DFT results

- α-NH4B5O6(OH)4·2H2O: r²SCAN+rVV10 formation energy -1.64 eV per atom
- Li2TlCoO4 in I-42m: r²SCAN+U electron band mass 0.35 m0